First-principles data

With r2SCAN with spin–orbit coupling, we obtain for holes in Ba2ZnGe2O7 (space group P-421m) an absolute Seebeck coefficient S(T = 300 K) at doping level N = 1e+21 cm⁻³ of 104 uV/K. With r2SCAN with HSE06 band edges, we obtain for the point defect La_Ba in Ba(AsF6)F (space group P-1, #2) (at the defect's most favorable μ limit) a formation energy at the VBM for charge state +1 of -2.68 eV and a formation energy at the VBM for charge state -1 of 5.93 eV.